Computed values

Ba2As (Pnma, #62), Ge-on-As substitution, substitution level 1/8; DFT (PBEsol); electronic density of states near the Fermi level (within about 0.4 eV) 0.837 states/eV per atom
UFe2B6 (Immm, #71), neutral B self-interstitial, supercell of 27 atoms; r2SCAN meta-GGA; electronic density of states near the Fermi level (within about 0.4 eV) 0.505 states/eV per atom; electron spin polarization in an energy window around EF 26.29 %; total magnetic moment per cell 8.523 μB; highest spin moment of any atom 1.775 μB
Ti4AgC3 (P63/mmc, #194), Cu-on-Ag substitution, 25% Cu doping; rev-vdW-DF2; electronic density of states near the Fermi level (within about 0.4 eV) 0.484 states/eV per atom
ZrAuCu (P-6m2, #187), Cd-on-Cu substitution, substitution level 1/12; DFT (PBEsol); electronic density of states near the Fermi level (within about 0.4 eV) 0.573 states/eV per atom
Cu2MnSbS4 (I-42m), neutral Sb vacancy, 32-atom cell; DFT (PBEsol); electronic density of states near the Fermi level (within about 0.4 eV) 0.369 states/eV per atom; electron spin polarization in an energy window around EF 58.14 %; total magnetic moment per cell 13.05 μB; highest spin moment of any atom 3.649 μB
Zr5Ge3 (Fmmm), Sb substituting for Ge (9-fold site), 1 in 12; DFT (PBEsol); electronic density of states near the Fermi level (within about 0.4 eV) 0.872 states/eV per atom
Ti4V2C3N3 (P4mm, #99), Cr-on-vanadium substitution (next to 4 C and 2 N), substitution level 1/8; r2SCAN meta-GGA (remark: doubtful: the cells may differ in a second way, such as a distortion that only some of them made, so their differences needn't come from the stated change); electronic density of states near the Fermi level (within about 0.4 eV) 0.388 states/eV per atom
Zr2AuAg (P4mm), neutral Zr-on-Ag antisite, 32-atom cell; HISS; electronic density of states near the Fermi level (within about 0.4 eV) 0.478 states/eV per atom
NaTi5Se8 (C2/m), neutral Na interstitial, 28-atom cell; DFT (PBEsol); electronic density of states near the Fermi level (within about 0.4 eV) 0.631 states/eV per atom
LaNb2Al4 (I4/mmm, #139), neutral La vacancy, supercell of 28 atoms; DFT (PBEsol); electronic density of states near the Fermi level (within about 0.4 eV) 0.680 states/eV per atom
Cu4GaGe (Imma), Pt substituting for Cu (next to 7 Cu, 4 Ga and 1 Ge), 3.12% Pt; r2SCAN+D3(BJ) (remark: doubtful: the cells may differ in a second way, such as a distortion that only some of them made, so their differences needn't come from the stated change); electronic density of states near the Fermi level (within about 0.4 eV) 0.229 states/eV per atom
La8AsTe4S3 (R-3m, #166); DFT-LDA; electronic density of states near the Fermi level (within about 0.4 eV) 0.430 states/eV per atom